{"formula": "the gas-phase ligand exchange RhCl3 + SiH3N(CH3)2 → Rh(N(CH3)2)Cl2 + SiH3Cl", "xc": "PW6B95-D3(BJ)//ωB97X-D3(BJ)", "remark": "not checked against measurements; the saddle lies below the separated products; a ground state's spin is unsure; part of the path wasn't followed, so the barrier may be higher", "298 K enthalpy of the transition structure on the singlet PES relative to infinitely separated reactants [kJ mol⁻¹]": -113.0}
{"formula": "the gas-phase ligand exchange IrCl(CO)3 + Si2H6 → IrH(CO)3 + SiH3SiH2Cl", "xc": "PW6B95-D3(BJ)//ωB97X-D3(BJ)", "remark": "not checked against measurements", "H(TS) − ΣH(isolated starting reactants) at 298 K for step 2 of 2 on the singlet path [kJ mol⁻¹]": 38.6}
{"formula": "the gas-phase protolysis Pt(MeCp)(CH3)3 + HBr → Pt(MeCp)(CH3)2Br + CH4", "xc": "PW6B95-D3(BJ)//ωB97X-D3(BJ)", "remark": "the same calculation in ωB97M-V missed its lab check on activation energies", "H(TS) − ΣH(isolated starting reactants) at 298 K for step 2 of 2 on the singlet path [kJ mol⁻¹]": 73.7}
{"formula": "gas-phase protolysis Ti(CH3)2Cp2 + HI → Ti(CH3)Cp2I + CH4", "xc": "ωB97M-V//ωB97X-D3(BJ)", "remark": "this method missed its lab check on activation energies", "H(TS) − ΣH(isolated starting reactants) at 298 K for step 2 of 2 on the singlet path [kJ mol⁻¹]": -39.7}
{"formula": "Ta(OH)2Br3 + H2O → Ta(OH)3Br2 + HBr (gas-phase protonolysis)", "xc": "CCSD(T)//ωB97X-D3(BJ)", "remark": "the same calculation in ωB97M-V missed its lab check on activation energies; a lower saddle may exist; its basis overbinds saddles with such heavy atoms, so the barrier is probably too low", "H(TS) − ΣH(isolated starting reactants) at 298 K for step 2 of 2 on the singlet path [kJ mol⁻¹]": -7.8}
{"formula": "gas-phase ligand exchange SiH2I2 + Al(N(CH3)2)3 → SiHI2N(CH3)2 + AlH(N(CH3)2)2", "xc": "r2SCAN-D4//ωB97X-D3(BJ)", "remark": "not checked against measurements; the saddle lies below the separated products; part of the path wasn't followed, so the barrier may be higher; a far lower saddle may exist", "298 K enthalpy of the transition structure on the singlet PES relative to infinitely separated reactants [kJ mol⁻¹]": -8.2}
{"formula": "exchange reaction ReF6(g) + BH3(g) → ReHF5(g) + BH2F(g)", "xc": "r2SCAN-D4//ωB97X-D3(BJ)", "remark": "not checked against measurements; strong spin-orbit coupling is left out", "H(TS) − H(separated reactants) at 298 K, doublet path, step 1 of 2 [kJ mol⁻¹]": 18.5}
{"formula": "the gas-phase silylation Pt(CH3)3Cp + SiH4 → Pt(SiH3)(CH3)2Cp + CH4", "xc": "r2SCAN-D4//ωB97X-D3(BJ)", "remark": "not checked against measurements; part of the path wasn't followed, so the barrier may be higher; a lower saddle may exist; one step's saddle wasn't found in DFT", "H(TS) − ΣH(isolated starting reactants) at 298 K for step 1 of 2 on the singlet path [kJ mol⁻¹]": 111.9}
{"formula": "exchange reaction TaI5(g) + BCl3(g) → TaClI4(g) + BCl2I(g)", "xc": "r2SCAN-D4//ωB97X-D3(BJ)", "remark": "not checked against measurements", "H(TS) − ΣH(isolated starting reactants) at 298 K for step 2 of 2 on the singlet path [kJ mol⁻¹]": 22.8}
{"formula": "the gas-phase ligand exchange RhF6 + Zn(C2H5)2 → Rh(C2H5)F5 + Zn(C2H5)F", "xc": "PBE0-D3(BJ)//ωB97X-D3(BJ)", "remark": "not checked against measurements", "ΔH≠ at T = 298 K, quartet spin surface, step 1 of 2, relative to separated reactants [kJ mol⁻¹]": -315.6}
{"formula": "exchange reaction MoO2(CH3)Cl(g) + Al(CH3)3(g) → MoO2(CH3)2(g) + Al(CH3)2Cl(g)", "xc": "ωB97M-V//ωB97X-D3(BJ)", "remark": "not checked against measurements; the saddle lies below the separated products; part of the path wasn't followed, so the barrier may be higher", "298 K enthalpy of the transition structure on the singlet PES relative to infinitely separated reactants [kJ mol⁻¹]": -49.5}